Pm3̄m FeCo (110) covered by Pm3̄m CoAl (110) / r2SCAN+rVV10 / work of separation per unit area 5.83 J/m² / minimum distance across the interface d_min 2.42 Å / work function of CoAl minus that of FeCo -0.01 eV
film of F4̄3m AlSb (110) on Fm3̄m RbI (100) / r2SCAN+rVV10 with HSE06 band edges / valence band discontinuity ΔEv (positive if higher in AlSb) 2.10 eV / conduction band discontinuity ΔEc (positive if higher in AlSb) -0.95 eV
crystalline BeNi on amorphous HfO2 with 4.5 O/nm² between them / r²SCAN (remark: a learned potential made the glass) / separated-electrode WF 4.884 eV / unrelaxed W_sep 2.732 J/m²
Al₀.₀₆₂₅Ga₀.₉₃₇₅N/Al₀.₃₁₂₅Ga₀.₆₈₇₅N heterojunction on a (0001) GaN substrate / HSE06 + spin-orbit coupling (remark: this method failed a lab check: barrier for holes) / valence band discontinuity ΔEv (positive if higher in Al₀.₀₆₂₅Ga₀.₉₃₇₅N) 0.178 eV
TaSi2 on Si(001), with segregated Mo / r²SCAN / interface energy E_int 1.35 J/m²
R3̄m CuAlO₂ (011̄2) covered by P6₃/m Ba₄Ta₂O₉ (101̄0) / r2SCAN+rVV10 / work of separation per unit area 0.76 J/m² / minimum distance across the interface d_min 1.89 Å / interface dipole (ID) -2.03 eV
1L MoS₂/ZrC (100) interface / r2SCAN+rVV10 / unrelaxed work of adhesion 0.564 J/m² / interlayer distance 3.019 Å / WF of the contact 3.976 eV / shift of the vacuum level caused by the 2D overlayer 0.433 eV
Pm3̄m KNiF₃ (110) covered by F4̄3m BP (110) / r2SCAN+rVV10 / work of separation per unit area 1.37 J/m² / minimum distance across the interface d_min 1.49 Å / interface dipole (ID) 1.00 eV
TiGe₂(010)/Ge(001) interface with Si substituted for Ge, areal density 1.24 × 10¹⁴ cm⁻² / r²SCAN (remark: the contact is strongly strained; an idealized interface; this method failed its lab check) / segregation energy from bulk Ge -0.07 eV / segregation energy from bulk TiGe₂ -0.02 eV / energy to move the dopant from the germanium interior to the TiGe₂ interior -0.04 eV
BeAl₂O₄ (100) with an Ir (111) overlayer / r2SCAN+rVV10 / interfacial distance 2.10 Å
R3m InSe(0001) on P6322 BaAl2O4(0001) / r2SCAN+rVV10 with HSE06 band edges / valence band discontinuity ΔEv (positive if higher in InSe) 1.11 eV / conduction band discontinuity ΔEc (positive if higher in InSe) -3.40 eV
1L GeS/ZrN (100) interface / r2SCAN+rVV10 (remark: the sheet didn't stay whole) / unrelaxed work of adhesion 1.257 J/m² / interlayer distance 2.812 Å / WF of the contact 2.233 eV / shift of the vacuum level caused by the 2D overlayer 1.409 eV
Pm3̄m ErMg (100)/Pnma Sb₂S₃ (100) Schottky contact / r2SCAN+rVV10 with HSE06 band edges (remark: this method failed a lab check: a barrier's change between two metals on one substrate; 4f levels left out) / n-SBH 1.14 eV / p-SBH 0.64 eV
P4/mmm TaRu (110)/P3̄m1 Pd₃P₂S₈ (0001) Schottky contact / r2SCAN+rVV10 with HSE06 band edges (remark: this method failed a lab check: a barrier's change between two metals on one substrate) / n-SBH 1.06 eV / p-SBH 1.46 eV
Pt-for-W substitution at the WSi₂/Si interface, WSi₂(110) ∥ Si(001), areal density 1.12 × 10¹⁴ cm⁻² / r²SCAN (remark: another sort of site lies lower; an idealized interface; this method failed its lab check) / Schottky barrier height for electrons, φBn 0.62 eV / valence-band Schottky barrier 0.16 eV
Pn3̄m SiC₂N₄ (100) covered by Fm3̄m TbAs (100) / r2SCAN+rVV10 / minimum distance across the interface d_min 2.19 Å
ZnO/Mg₀.₂₅Cd₀.₀₆₂₅Zn₀.₆₈₇₅O heterojunction on a (0001) ZnO substrate / HSE06 + spin-orbit coupling (remark: this method failed a lab check: barrier for holes) / valence band discontinuity ΔEv (positive if higher in ZnO) 0.235 eV
rutile-type SiO₂ (110) with a Ru (0001) overlayer / r2SCAN+rVV10 / interfacial distance 1.98 Å
I4/mmm OsAl₂ (001) covered by Fd3̄m TiW (100) [bcc (100)] / r2SCAN+rVV10 / minimum distance across the interface d_min 2.76 Å / interface dipole (ID) 0.33 eV
interface between LaZn₄ and 6H-SiC (0001̄) / r²SCAN / interface energy E_int 1.63 J/m²
P substituting for Si at the TiN(111)/4H-SiC(0001) interface, areal density 3.05 × 10¹⁴ cm⁻² / r²SCAN (remark: the reference site may not be converged; a lone dopant may differ; an idealized interface; this method failed its lab check on Si and Ge) / segregation energy from bulk 4H-SiC -1.10 eV
film of P4/mbm RbAlF₄ (001) on Pm3̄m Na₃OCl (100) / r2SCAN+rVV10 with HSE06 band edges / valence band discontinuity ΔEv (positive if higher in RbAlF₄) -5.00 eV / conduction band discontinuity ΔEc (positive if higher in RbAlF₄) 1.00 eV
Pmmn Cu₃Al (100) covered by Pm3̄m AuZn (111) / r2SCAN+rVV10 / work of separation per unit area 2.44 J/m² / minimum distance across the interface d_min 2.56 Å / work function of AuZn minus that of Cu₃Al -0.33 eV
film of P4/nmm LaSF (001) on F4̄3m GaN (100) / r2SCAN+rVV10 with HSE06 band edges / valence band discontinuity ΔEv (positive if higher in LaSF) -0.12 eV / conduction band discontinuity ΔEc (positive if higher in LaSF) -0.77 eV